the surface reaction SiH$_{3}$SiHSiH$_{3}$(a) → SiH$_{3}$SiH(a) + SiH$_{3}$(a) over Si-terminated IrSi(011) (axes b < a < c) was studied in harmonic transition-state theory on optB88-vdW//rev-vdW-DF2 (remark: the same calculation in rev-vdW-DF2 missed its lab check on barriers), where its log10 of the reverse reaction rate per site in s⁻¹ at unit coverages and 300 °C equals 0.5.
Within harmonic transition-state theory on r2SCAN+rVV10//rev-vdW-DF2, the reaction CH3CHC* → CH2CHC* + H* on Si-terminated TaSi2(10-12) (remark: the same calculation in rev-vdW-DF2 missed its lab check on barriers; the surface itself rearranges) is found to have a log10 of the reverse reaction rate per site in s⁻¹ at unit coverages and 300 °C of 3.7.